| Crystal | Symmetry | Case | Method | Result |
|---|---|---|---|---|
| monoclinic HfO2 | P21/c | substitutional Sn impurity at the Hf site, uncharged | HSE06 | interatomic distance r(Sn–O) to the 7th closest O atom 2.37 Å; bond-stretching force constant k between Sn and its 7th closest O atom -1.8 eV/Å² |
| α-Ga2O3 | - | substitutional Sn impurity at the Ga site, net charge +1 e | PBEsol | Sn–O distance to the 3 nearest O neighbors 2.01 Å; harmonic tin–oxygen stretch constant for the 3 closest oxygen atoms 11.5 eV/Å²; Sn–O distance (4th to 6th nearest O atoms) 2.11 Å; Sn–O stretching force constant for the 4th to 6th nearest O atoms 6.1 eV/Å² |
| bixbyite In2O3 | - | substitutional Sn impurity at the In site, In(S6) site, q = +1 | r2SCAN | Sn–O distance to the 6 nearest O neighbors 2.09 Å; harmonic tin–oxygen stretch constant for the 6 closest oxygen atoms 6.5 eV/Å² |
| rutile SnO2 | - | - | HSE06 | Sn–O distance to the 6 nearest O neighbors 2.06 Å; harmonic tin–oxygen stretch constant for the 6 closest oxygen atoms 7.6 eV/Å² |